DFT results

When an O atom (bonded to 2 In and 1 Ga; 3.66 Å from the defect) at interstitial H (charge +1; as a hydroxyl; nearest metals In at 2.6 Å, In at 2.7 Å, Ga at 2.8 Å, In at 2.8 Å and Ga at 2.9 Å) in amorphous indium-gallium oxide (1:1 In:Ga) is calculated with r²SCAN (remark: not checked against measurements; a learned potential made the glass; without the cell's charged background, about 0.2 eV higher per unit of positive charge; with the core hole its sign may differ), the initial-state O 1s binding energy relative to the average for oxygen in the defect-free film is -0.26 eV and the O 1s binding energy shift in the initial-state approximation, relative to the same atom without the defect is 0.20 eV.